Simulation summary

compound & symmetry & case & method & remark & result \\
\hline
Pb₂CdSnSe₄ & Cmmm & - & optB88-vdW & doubtful: it includes the strain energy of another functional's geometry & energy of formation -0.6 eV per atom \\
K₂SnAs₂ & Ibam & +0.8% uniaxial strain along [010] & HSE06 & - & theoretical band gap 1.6 eV \\